First-principles data

amorphous SiO₂ film surface with an areal OH density of 4.1/nm², reaction O-[C3H9Si]* + Ir(acac)3 → O-Ir(acac)2* + [C3H9Si]acac (Ir(acac)3 = tris(acetylacetonato)iridium) at a full inhibitor layer of (dimethylamino)trimethylsilane (bound by SiMe3(NMe2) + H* → SiC3H9* + C2H7N; 2.8 per nm²), less one molecule per cell,, 1.45 nm² cell, gas at 10 Pa | transition-state theory on HSE06-D3(BJ)//r2SCAN+rVV10 (remark: not checked against measurements; a higher saddle may lie on the way; one patch of a glass that a learned potential made; the slab has a lower form; with estimated vibrations) | base-10 logarithm of the unimolecular rate constant from the adsorbed state in s⁻¹ at 250 °C -21.9
magnesium- and zirconium-codoped wurtzite AlN, with 4.17% and 4.17% of cation sites occupied, respectively, stress-free, one quasi-random Al44Mg2Zr2N48 cell, single domain | DFT-HSE06 (remark: not checked against measurements) | piezoelectric tensor element e33 1.75 C m⁻² | piezoelectric tensor element e31 -0.63 C m⁻² | piezoelectric tensor element e15 -0.32 C m⁻² | e31,f -1.23 C m⁻²
gaseous W(C2H4)(CO)4, name: tetracarbonyl(ethylene)tungsten | PBE0-D3(BJ)//ωB97X-D3(BJ) (remark: not checked against measurements) | first vertical ionization energy 7.95 eV | adiabatic ionisation energy 7.84 eV | vertical electron affinity (VEA) 1.15 eV | adiabatic electron affinity (EA_a) 1.76 eV | negative-ion vertical detachment energy 2.32 eV
gas-phase ion-pair formation e⁻ + SnCl2(NMe3) → SnCl(NMe3)⁺ + Cl⁻ + e⁻ | B2GP-PLYP-D3(BJ)//ωB97X-D3(BJ) (remark: not checked against measurements) | minimum energy thermochemically required for the reaction at 0 K 6.49 eV
(001)Si/HfO₂ structure, O vacancy (charge +1; spin moment 1 μB; 0.9 Å into the amorphous HfO2 from the interface; nearest its centre are Si at 1.7 Å, Hf at 2.0 Å and O at 2.4 Å) in a stack | PBEsol on HSE06 geometries (remark: atoms' shifts narrowly missed their lab check; one small model of the interface) | defect-induced initial-state Si 2p core-level shift for one atom 3.0 Å from the defect center 0.43 eV | defect-induced initial-state O 1s core-level shift for one atom 3.4 Å from the defect center 0.20 eV | defect-induced initial-state O 1s core-level shift for one atom 3.5 Å from the defect center 0.29 eV | defect-induced initial-state Hf 4f core-level shift for one atom 3.5 Å from the defect center 0.01 eV | defect-induced initial-state O 1s core-level shift for one atom 3.6 Å from the defect center 0.23 eV | defect-induced initial-state O 1s binding-energy shift for one atom 3.7 Å from the defect center (lower-valued of 2 site types at that distance) 0.09 eV
Si₀.₅Ge₀.₅(100)-(2×1) with one H per dimer atom, etch step (*Ge)2SiF2 + HF(g) + H2O(g) → (*Ge)SiF3 + *GeH + H2O(g) (HF breaking the Si-Ge back bond, with H2O as the proton's relay; once the site has reacted with 1 HF), at a site where one Si atom starts bonded to F at 1.60, F at 1.60, Ge at 2.37, Ge at 2.37 Å, 1.22 nm² cell | r2SCAN+rVV10 (remark: this method missed its lab check on barriers; a higher saddle may lie on the way; one random arrangement of the alloy; the saddle covers only a later part of the step) | energy barrier from the adsorbed state 1.00 eV | energy of the TS referenced to the separated reactants 0.14 eV
hexagonal La₂O₃ in P-3m1, Ni dopant on a La site (Ni_La) | DFT-r2SCAN | r_min(Ni–O), charge state q = +3 1.87 angstrom | Δr(Ni) from the lattice site, q = +3 0.78 angstrom | r_min(Ni–O), charge state q = 0 1.79 angstrom | Δr(Ni) from the lattice site, q = 0 1.07 angstrom | r_min(Ni–O), charge state q = -1 2.00 angstrom | Δr(Ni) from the lattice site, q = -1 0.75 angstrom
an O vacancy near the interface of amorphous Al2O3 on amorphous InGaZnO4, 0.4 Å into the amorphous Al2O3 from interface 2, total charge +1, reaction: H in the O vacancy → the vacancy + H on a nearby anion | DFT-r2SCAN (remark: one path at one site in one model; the products have a lower arrangement; not checked against measurements) | activation energy of the reverse reaction 0.52 eV | ΔE_rxn 1.06 eV
SiClF₂* dissociation to SiF₂* + Cl* on the CoSi₂(110) surface exposing both Co and Si | rev-vdW-DF2 (remark: the saddle has no imaginary mode on a rigid slab) | dTS(Si-Cl), breaking bond 2.67 angstrom | q_Bader(ads) at the TS -0.31 e | ΔZPE‡ (forward) -0.02 eV
bare AlN(10-10), Cl atom (bonded to Zr, and to Al of the surface; one of 4 alike) of intact adsorbed ZrCl4, coverage 1.08 per nm² | PBEsol ΔSCF on r2SCAN+rVV10 geometries (remark: its lab check passed, but had no case like this) | Cl 2p3/2 XPS binding energy referred to the vacuum level of the surface before adsorption and calibrated to a single measured peak 204.40 eV
slab model of the tetragonal ZrO₂ (101) surface (P42/nmc, free-standing, 4 cation layers), indexed on a 3.6 × 3.6 × 5.2 Å cell, bare | HSE06 on r2SCAN+rVV10 geometries (remark: this method missed its lab check; the k-mesh can miss a band edge) | IE from the bulk valence band edge (two-face mean) 8.27 eV
aqueous [Sn(C2H4NO2)(H2O)2]⁺, distorted seesaw, singlet, ligand bound by 1 amine N and 1 carboxyl O; ligand, in any protonation state: glycinate | B3LYP-D4/C-PCM with no outer waters | Sn–O coordination distance for the bound carboxyl group 2.230 angstrom | bond length d(Sn–N) to the amine donor 2.331 angstrom | shortest Sn–O(water) distance 2.334 angstrom | maximum Sn–O(water) bond length 2.614 angstrom
CH3CHCH adsorbed on Al/Co-terminated CoAl(110) | rev-vdW-DF2 (remark: this method missed its lab check) | formation energy ΔEf with respect to gaseous CH₄ and H₂ 1.95 eV
gaseous GaBr3(thf)⁻, doublet, in loosely held pieces, anion of: tribromo(tetrahydrofuran)gallium | ωB97X-D3(BJ) | Ga partial atomic charge (Hirshfeld) 0.12 e | minimum Hirshfeld charge on a single Br atom -0.36 e | most positive stockholder (Hirshfeld) charge of any Br atom -0.31 e | Hirshfeld spin population on the Ga atom 0.62 | Hirshfeld Nα − Nβ for each Br atom 0.12
CH₃OH on δ-Ni₂Si(100), Ni-terminated, in the b < a < c axis setting | rev-vdW-DF2 | shortest O-Ni distance (adsorbate O, surface Ni) 2.04 angstrom | C–H bond distance in the adsorbate 1.10 angstrom | C–O bond distance in the adsorbate 1.45 angstrom | O–H bond distance in the adsorbate 0.97 angstrom
Si(100)-(2×1), with one NH2 and one H on each dimer, and every NH2 on the same side of the row, etch step (*Si)2(*SiH)Si(NH2) + HF(g) → (*Si)2SiF(NH2) + *SiH2 (HF breaking the Si-Si dimer bond), 1.18 nm² cell | transition-state theory on r2SCAN+rVV10 (remark: this method missed its lab check on barriers; a higher saddle may lie on the way) | log base 10 of the number of barrier crossings per second per open site from the gas at 250 °C and 1 Torr -4.5 | log base 10 of the number of barrier crossings per second per open site from the gas at 600 °C and 1 Torr -1.2 | log10 k (k in s⁻¹, reaction from the adsorbed state, 25 °C) -12.8 | log10 k (k in s⁻¹, reaction from the adsorbed state, 250 °C) -1.4 | log10 k (k in s⁻¹, reaction from the adsorbed state, 600 °C) 4.7
clean W(110) surface, reaction SiH(NMe2)3 → Si(NMe2)3* + H* (SiH(NMe2)3 = tris(dimethylamino)silane) at a full inhibitor layer of (dimethylamino)trimethylsilane (bound by SiMe3(NMe2) → SiC5H14N* + ½ H2; 2.0 per nm²), less one molecule per cell,, 1.48 nm² cell | rev-vdW-DF2//r2SCAN+rVV10 (remark: not checked against measurements) | ΔE_rxn (separated reactants → adsorbed products) -2.76 eV
gaseous Sn(vinyl)2, name: divinyltin | binary-encounter-Bethe (BEB) theory on Hartree-Fock orbitals with an ωB97M-V threshold (remark: not checked against measurements) | total electron ionization cross section at 70 eV 14.3 Å² | total electron ionization cross section at 100 eV 13.5 Å² | total electron ionization cross section at 200 eV 10.2 Å² | total electron ionization cross section at 500 eV 5.79 Å² | total electron ionization cross section at 1000 eV 3.46 Å²
InGaZnO₄ (amorphous, quench rate = 270 K/ps), Ga atom (bonded to 4 O; 2.60 Å from the defect) at interstitial H (charge +1; as a hydroxyl; nearest metals Zn at 2.5 Å, Ga at 2.6 Å, In at 2.6 Å, Zn at 2.9 Å and In at 3.1 Å) | DFT-r2SCAN (remark: such values missed their lab check; a learned potential made the glass; the sign means little, as η is near 1) | gallium-71 quadrupolar coupling C_Q -21.3 MHz | electric-field-gradient (EFG) asymmetry η 0.96
C interstitial at the asymmetric Σ75 (3 -4 0)/(2 -11 10) grain boundary in bcc Mo (52.2°), site ranked 1 of 140 from the most stable by a learned potential, 0.67 solute atoms per nm² | PBEsol + Landauer transport (remark: the same calculation in r2SCAN missed its lab check on pure metals' clean boundaries) | change in specific resistance relative to the clean grain boundary 0.020 fΩ m² | RA product 0.926 fΩ m² | mean electron reflectance with the (3 -4 0) grain as the incident side 53.3 % | mean electron reflectance with the (2 -11 10) grain as the incident side 52.6 % | Landauer conductance per unit area 0.5719 ×10¹⁵ S/m²
gas-phase ion-pair formation e⁻ + SiF2(OiPr) → SiF(OiPr)⁺ + F⁻ + e⁻ | PBE0-D3(BJ)//ωB97X-D3(BJ) (remark: not checked against measurements) | minimum energy thermochemically required for the reaction at 0 K 10.34 eV
near-interfacial V_O in an amorphous HfO₂/SiO₂ bilayer, both layers amorphous, 0.8 Å into the amorphous SiO2 from interface 1, total charge +2, reaction: H in the O vacancy + H on a nearby anion → the vacancy + H2 | HISS (remark: one path at one site in one model; an end point may not be fully relaxed; may include a change elsewhere in the stack; more than one step, with one saddle converged; the path dips below its start; the reactants have a lower arrangement; not checked against measurements) | Ea,fwd 0.38 eV
diamond-cubic Ge in Fd-3m, interstitial As, charge -1 | DFT-HSE06 (remark: from a small supercell, whose images affect the defect strongly) | shortest As–Ge interatomic distance 2.38 angstrom | radial force constant of the shortest As–Ge pair 8.9 eV/Å² | As–Ge distance (2nd to 3rd nearest Ge atoms) 2.40 angstrom | bond-stretching force constant between arsenic and each of its 2nd to 3rd closest germanium atoms 8.1 eV/Å² | separation between arsenic and its 4th closest neighboring germanium atom 3.04 angstrom | k_stretch(As–Ge) for the 4th nearest Ge 1.2 eV/Å²
clean Ru(0001) surface, O atom (in CHO2; bonded to H and C) of reacted HCOOH (split into CHO2 (on Ru) and H (on Ru)), coverage 0.99 per nm² | RPBE ΔSCF on r2SCAN+rVV10 geometries (remark: not checked against measurements; other products may be lower) | XPS chemical shift of O 1s vs. O bonded to H and C in the free HCOOH molecule, corrected by adding the adsorbate-free surface's work function -2.60 eV